## Cd₄SnS₃Se₂ (Imm2), at the lattice parameters of Pb₄SnS₃Se₂
DFT (PBEsol) results
min. optical phonon freq. at Γ (imag. as negative): -123.9 cm-1

## Nb₂Ta₂CN₂ (Imm2)
DFT (PBEsol) results
min. optical phonon freq. at Γ (imag. as negative): 115.7 cm-1
electron-phonon coupling constant λ: 0.755
mean free path of electrons at room temperature: 3.594 nm

## CuC₂N₃ (Cmcm)
rVV10 results
min. optical phonon freq. at Γ (imag. as negative): 10.35 cm-1

## MnRhPtAl (F-43m), at the lattice parameters of MnCoPtAl
DFT (PBEsol) results
min. optical phonon freq. at Γ (imag. as negative): 167.7 cm-1

## ordered ZrVAl₀.₇₅Ga₀.₂₅ (Amm2)
DFT (PBEsol) results
min. optical phonon freq. at Γ (imag. as negative): 45.10 cm-1

## Sr2HfSnO6 (C2/m)
MACE-MPA-0 (machine-learned potential) results
min. optical phonon freq. at Γ (imag. as negative): 74.21 cm-1

## ScTlGeBr6 (P312)
PET-MAD-S 1.6 (machine-learned potential) results
min. optical phonon freq. at Γ (imag. as negative): 20.95 cm-1

## LiAg₂Al₃O₆ (C2/m)
DFT (PBEsol) results
min. optical phonon freq. at Γ (imag. as negative): 105.1 cm-1
⟨ε_∞⟩: 4.624
long-wavelength index of refraction (isotropic average): 2.150

## ZnScAsSe (R3m)
DFT (r2SCAN) results
min. optical phonon freq. at Γ (imag. as negative): 44.07 cm-1

## YAu2Si2 (I4/mmm)
DFT-LDA results
min. optical phonon freq. at Γ (imag. as negative): 55.62 cm-1

## ordered In₀.₅Al₀.₂₅Ga₀.₂₅As₀.₅Sb₀.₅ (Pm), -3% (001) biaxial strain
DFT (r2SCAN) results
min. optical phonon freq. at Γ (imag. as negative): 41.94 cm-1

## BaZnAsH (P3m1)
DFT (PBEsol) results
min. optical phonon freq. at Γ (imag. as negative): 107.1 cm-1